DFT results

The (010) facet of Pd5Se4 in No. 14 (9.2 Å thick layer) was studied in vdW-DF2, where its calculated VBM–CBM gap equals 0.00 eV.

The point defect B_O (site 1 of 2) in hexagonal BaFeO3 (1 out of 18) was studied in HSE06 (remark: doubtful: the cell isn't fully relaxed), where its substitution energy equals -2.31 eV.